GLLB-SC gives magnesite (MgCO3) (space group R-3c) (at 9 GPa) a calculated band gap E_g of 8.55 eV.
DFT-r2SCAN predicts that AgCuTi₂ (space group P3m1) has a calculated band gap E_g of 0.00 eV.
DFT-r2SCAN gives Zr₃NbN₄ (space group P4/mmm) a calculated band gap E_g of 0.00 eV.
DFT-PBE predicts that cubic gallium(III) phosphide (at a pressure of 8 GPa) has a calculated band gap E_g of 1.54 eV. When GaP (zinc-blende, F-43m) at ambient pressure is measured, the band gap is 2.3 eV (indirect).
DFT (LDA) predicts that antiperovskite Ti₃InC (constrained to the Ti₃AlC lattice) has a calculated band gap E_g of 0.00 eV.
HSEsol predicts that tetragonal PbTiO3 (space group P4mm) has a calculated band gap E_g of 2.87 eV.
DFT (LDA) gives Zn₂STe (space group R3m) a calculated band gap E_g of 0.30 eV. Experimentally, ZnS0.5Te0.5 (alloy) has a band gap of 2.36 eV.
GW (G0W0 from PBE) predicts that BaMg₂Sb₂ (space group P3̄m1) has a calculated band gap E_g of 1.44 eV.